With DFT (PBE), we obtain for LaScNb2O8 (C2) a formation energy from the elements of -3.09 eV/atom.